formula  space group  case  method  remark  result
hydroxylated α-Al2O3(0001), with 15.3 bridging OH per nm²  -  reaction O-H* + TiCl4 → O-TiCl3* + HCl (first ligand exchange), 1.37 nm² cell  transition-state theory on HSE06-D3(BJ)//r2SCAN+rVV10  r2SCAN+rVV10 missed its lab check on barriers; the products lie above the transition state  log10 k_int (k_int in s⁻¹, from an intermediate) at 100 °C 5.5; log10 k_int (k_int in s⁻¹, from an intermediate) at 200 °C 7.1; log10 k_int (k_int in s⁻¹, from an intermediate) at 300 °C 8.2; log10 k_int (k_int in s⁻¹, from an intermediate) at 400 °C 9.0
AlBr3 on α-cristobalite SiO2(101) with 4.9 single silanols per nm²  -  intact molecule, surface coverage 0.61 nm^-2  rev-vdW-DF2//r2SCAN+rVV10  the same calculation in r2SCAN+rVV10 missed its lab check; counts from the monomer, though the vapour can be largely dimers  E_ads (negative for stable adsorption) -1.48 eV
beta-Si3N4  P63/m, hexagonal  Ca_{Si}, charge state -2  r2SCAN + T-matrix  not checked against measurements; the defect's scattering is probably a little low; a weak resonance can come from the cell's size; this method makes the pure crystal's conductivity far too high  ν_res for phonon scattering 2.7 THz
Sb3 cluster adsorbed on Si(111) with 1 ML H (H to top Si atom ratio of 1:1)  -  energetically best mounded or standing shape  r2SCAN+rVV10  -  d_min(Sb-Sb) in the cluster 2.70 Å; minimum distance to surface H atoms 2.95 Å; net Bader charge of the cluster 0.05 e; total Hirshfeld spin moment of the cluster 0.9 μ_B; adhesion energy relative to the free cluster frozen in its supported geometry (positive = bound) 0.35 eV
5-layer stack of BN in Ab Ca Ac Ca Ac stacking  -  stacking sequence read from the bottom up, capital letters denote anions  r2SCAN+rVV10  not checked against measurements  ⟨φ⟩_2 − ⟨φ⟩_1 (layer averages of the electrostatic potential at the atoms, numbered from the lowest layer) -91.0 mV; interlayer electron transfer from layer 1 up to layer 2 2.96 ×10¹² cm⁻²; ⟨φ⟩_3 − ⟨φ⟩_2 (layer averages of the electrostatic potential at the atoms, numbered from the lowest layer) 1.1 mV; interlayer electron transfer from layer 2 up to layer 3 -0.03 ×10¹² cm⁻²; ⟨φ⟩_4 − ⟨φ⟩_3 (layer averages of the electrostatic potential at the atoms, numbered from the lowest layer) -2.0 mV; interlayer electron transfer from layer 3 up to layer 4 0.01 ×10¹² cm⁻²
gas-phase dissociative electron attachment e⁻ + SnMe2(SiH3) → SnMe(SiH3)⁻ + CH3  -  -  r2SCAN-D4//ωB97X-D3(BJ)  not checked against measurements  0 K thermochemical threshold energy 0.24 eV
loss of NO from Ir(CO)2(NO) to give Ir(CO)2 in the gas phase  -  -  r2SCAN-D4//ωB97X-D3(BJ)  not checked against measurements  bond dissociation energy (BDE) at 0 K 2.59 eV
orthorhombic Pca21 ZrO2 in which Y takes 12.5% of the metal sites by filling one adjacent metal plane after another normal to the a axis and 3.12% of the O atoms are removed to balance the charge  -  Zr28Y4O62 cell at its equilibrium lattice parameters  r2SCAN+rVV10  not checked against measurements; the polar phase is strongly distorted  VRH bulk modulus 201 GPa; Hill shear modulus, G_H 88 GPa
Ge  -  Ag_{Ge}, total magnetization (μB): 1 for q = -2, 0 for q = -3  DD-r2SCAN  one charge would lose its carrier to a band; such values missed their lab check  energy released on relaxing charge state -2 from the equilibrium geometry of charge state -3 to its own 0.07 eV; HR factor, q = -2, starting at the q = -3 geometry 6.5; accepting-mode phonon energy ħΩ for charge state -2, along the -2/-3 configuration coordinate 11 meV; energy released on relaxing charge state -3 from the equilibrium geometry of charge state -2 to its own 0.08 eV; HR factor, q = -3, starting at the q = -2 geometry 7.1; accepting-mode phonon energy ħΩ for charge state -3, along the -2/-3 configuration coordinate 11 meV
beryllium–strontium neutral-atom pair in isolation  -  lowest-energy state found, classical scattering from the repulsive branch, as a function of c.m. collision energy  scalar-relativistic ωB97M-V  not checked against measurements  momentum transfer cross-section σ_mt at a collision energy of 100 eV 2.43 Å²; momentum transfer cross-section σ_mt at a collision energy of 300 eV 1.22 Å²; momentum transfer cross-section σ_mt at a collision energy of 1000 eV 0.517 Å²; momentum transfer cross-section σ_mt at a collision energy of 3000 eV 0.199 Å²
aqueous reaction HOOCCOOH + Zn(OH)(OSn(OH)3)(H2O)2 → Sn(OH)3(OC(O)(C(O)(OH))) + Zn(OH)2(H2O)2  -  pure water as a continuum only, non-dissociated solutes at 1 mol/L  LC-ωPBE-D3(BJ)/SMD//B3LYP-D4  checked against only a few measurements  Gibbs free energy of reaction at 25 °C -3.7 kJ mol⁻¹
SiH2F/Mo3Si(110) (Si-terminated)  -  -  optB88-vdW//rev-vdW-DF2  the same calculation in rev-vdW-DF2 missed its lab check  formation energy w.r.t. HF(g) + SiH4(g) + H2(g) -2.21 eV
amorphous InGaZnO4 (cooled at 3 K/ps)  -  Zn atom (bonded to 4 O; to 5 O without the defect; 2.67 Å from the defect) at an O vacancy (charge 0; the missing O was bonded to 1 In, 1 Ga and 2 Zn; nearest metals In at 1.5 Å, Ga at 1.8 Å, Zn at 2.2 Å, Zn at 2.7 Å and Ga at 3.5 Å)  r2SCAN  not checked against measurements; a learned potential made the glass; includes a lasting rearrangement of the glass; with the core hole its sign may differ  Zn 1s binding energy shift in the initial-state approximation, relative to the Zn mean in the pristine film -0.12 eV; Zn 1s BE shift (initial state only, same atom, defective minus pristine) 0.13 eV
(100)-oriented HfF4 surface  -  reaction Hf* + 4 F* → Hf vacancy + HfF4(g) at a top Hf atom (originally bonded to 6 F), cell area 1.52 nm²  r2SCAN+rVV10  not checked against measurements  energy to desorb the etch product 3.65 eV
monoclinic HfO2  P21/c, monoclinic  B_{i}, most stable geometry for each charge state  DD-r2SCAN  not checked against measurements  minimum eigenvalue of the elastic dipole tensor P(q = +1), electron chemical potential at the VBM (positive for a defect that expands the host) 1.4 eV; intermediate principal double-force moment of the defect (elastic dipole, positive = expansive), charge +1, Fermi level at the top of the valence band 7.9 eV; elastic dipole tensor, max. principal value (q = +1, E_F at VBM, > 0 for expansion) 9.9 eV
gas-phase reaction SbH2(OSiMe3) → SbH + SiMe3(OH)  -  -  transition-state theory on ωB97M-V//PBE0-D3(BJ)  not checked against measurements; the products need a change of spin  log10 k∞ (s⁻¹) at 200 °C -9.8; log10 k∞ (s⁻¹) at 300 °C -5.7; log10 k∞ (s⁻¹) at 400 °C -2.9
the reaction Ru(OH)* → RuO* + H* on Ru(10-15)  -  -  harmonic transition-state theory on optB88-vdW//rev-vdW-DF2  the same calculation in rev-vdW-DF2 missed its lab check on barriers  log10 k_fwd (s⁻¹) at 200 °C 3.8; log10 k_fwd (s⁻¹) at 300 °C 5.5; log10 k_fwd (s⁻¹) at 400 °C 6.7; log₁₀(k_−1/s⁻¹), reverse step, per site with θ = 1 for each reacting adsorbate, T = 300 °C 1.2
MoOF4 + HI → MoOF3I + HF (gas-phase protonolysis)  -  -  transition-state theory with Eckart tunneling on PW6B95-D3(BJ)//ωB97X-D3(BJ)  the same calculation in ωB97M-V missed its lab check on rates; part of the path wasn't followed, so the barrier may be higher  log10 of the high-pressure-limit rate constant (cm³ molecule⁻¹ s⁻¹) at 100 °C -21.4; log10 of the high-pressure-limit rate constant (cm³ molecule⁻¹ s⁻¹) at 200 °C -19.7; log10 of the high-pressure-limit rate constant (cm³ molecule⁻¹ s⁻¹) at 300 °C -18.5; log10 of the high-pressure-limit rate constant (cm³ molecule⁻¹ s⁻¹) at 400 °C -17.6
gas-phase reaction MoO2Cl2(NCMe) → MoO2Cl2 + MeCN  -  NCMe: acetonitrile  a collision-limit estimate on ωB97M(2)//PBE0-D3(BJ)  not checked against measurements  log10 of an upper bound on the high-pressure rate constant in s⁻¹ at 200 °C 12.9
RuAl  Pm-3m  randomly placed Cl atoms on Ru sites, 6.1 per 100 lattice sites, or 12% of the Ru sites  PBEsol  many defects may have changed form on relaxing  ρ 7.29 g/cc; volume dilatation referred to a perfect lattice of as many sites (uncertain by no less than 0.5 percentage points) 3.6 %
N_O in amorphous In-Ga-Zn-O (In:Ga:Zn = 2:2:1)  -  at the oxygen site bound to gallium at 1.86 and 1.92 Å and to indium at 2.17 Å before defect formation  HSE06 (relaxed in HSE06)  a learned potential made the glass; not checked against measurements, and a related check on crystals missed; one site in one model  correlation energy U 0.15 eV
(010)-oriented YF3 surface  -  reaction Y(OCH3)* + 2 F* → Y vacancy + YF2(OCH3)(g) at a top Y atom (originally bonded to 8 F), cell area 1.66 nm²  ωB97M-V//r2SCAN+rVV10  not checked against measurements  energy to desorb the etch product 6.70 eV
polar orthorhombic (Pca21) Hf0.5Zr0.5O2 with Sb on 12.5% of the cation sites and compensating vacancies on 3.12% of the O sites  -  stress-free, one quasi-random Hf14Zr14Sb4O62 cell, uniform polarization reversal with oxygen crossing the cation planes, through Pbcm  HSE06 on r2SCAN+rVV10 geometries  not checked against measurements  polarisation switching barrier 199.8 meV per formula unit
aqueous cleavage of the Si-O bond of SiF-O at a corner of the cage Si4O6, whose other corners bear H (a cluster model of SiO2) by F⁻  -  with 3 extra explicit water molecules and 1 M etchant, via an associative route  PBE0-D3(BJ)/SMD//B3LYP-D4  this method missed its lab check; the change with temperature is unreliable; rough, as its top isn't a saddle  log10 of the Eyring rate constant per bond (s⁻¹) at 80 °C and 1 M etchant 5.4